Calculated properties

Crystal	Symmetry	Theory	Shear modulus [GPa]	Young's modulus [GPa]
MgCd2BeS4	I-4	r2SCAN+rVV10	25	68